Computed values

CGeSi<sub>6</sub> (Amm2, No. 38), +1.5% uniaxial strain along [001], other dimensions held; PET-MAD-S 1.6 (machine-learned potential); energy relative to the unstrained cell 2.100 meV/atom; uniaxial stress, positive in tension 2.512 GPa
N<sub>6</sub>Zn (C2, No. 5), +2.4% biaxial strain in the (010) plane, other dimensions held; CHGNet 0.3.0 (machine-learned potential); energy relative to the unstrained cell 1.143 meV/atom; mean in-plane stress, positive in tension 0.450 GPa